Calculated properties

SCAN gives CdHg4SeTe4 in P1 (remark: doubtful: it includes the strain energy of another functional's geometry) a Cd5SeTe4–Hg5SeTe4 mixing energy (I-4 endmembers as reference) of 1.643 meV per atom.